Compound & Symmetry & System & Functional & Remark & Result \\
\hline
hexagonal close-packed Al & - & +1.6% uniaxial strain along [0001] & r2SCAN & - & average DOS within approximately ±0.2 eV of the Fermi level 0.386 states/eV per atom; average band velocity magnitude at E$_{F}$ 15.37 10⁵ m/s; longitudinal stress in uniaxial tension (+) or compression (−) 1.403 GPa \\
orthorhombic CoAu$_{2}$CuSn$_{2}$ & Immm & +1.5% uniaxial strain along [100], other dimensions held & AM05 & not the ground state & average DOS within approximately ±0.2 eV of the Fermi level 0.675 states/eV per atom; spin polarization around the Fermi energy -36.95 %; highest spin magnetic moment among all atomic sites 0.922 Bohr magnetons \\
hexagonal Pt$_{2}$B & P6$_{3}$/mmc & - & HSE06 & - & average DOS within approximately ±0.2 eV of the Fermi level 0.480 states/eV per atom \\
Sr2AgAu4Sb3 & P-4m2 & - & r2SCAN+SOC & - & average DOS within approximately ±0.2 eV of the Fermi level 0.295 states/eV per atom \\
orthorhombic Ti$_{3}$B$_{4}$ & Immm & - & SOGGA & - & average DOS within approximately ±0.2 eV of the Fermi level 0.342 states/eV per atom \\
cubic CoPt$_{3}$ & Pm-3m & +3% biaxial strain in the (001) plane & r2SCAN & doubtful & average DOS within approximately ±0.2 eV of the Fermi level 0.800 states/eV per atom; average band velocity magnitude at E$_{F}$ 4.023 10⁵ m/s; spin polarization around the Fermi energy -11.35 %; E$_{strained}$ − E$_{unstrained}$ 22.34 meV/atom; mean in-plane stress σ$_{∥}$ (positive = tensile) 7.543 GPa \\
InGa2BSb4 & Pm & - & r2SCAN & - & average DOS within approximately ±0.2 eV of the Fermi level 0.040 states/eV per atom \\
monoclinic Ca$_{2}$AuIn$_{3}$ & Cm & - & BEEF-vdW & - & average DOS within approximately ±0.2 eV of the Fermi level 0.402 states/eV per atom \\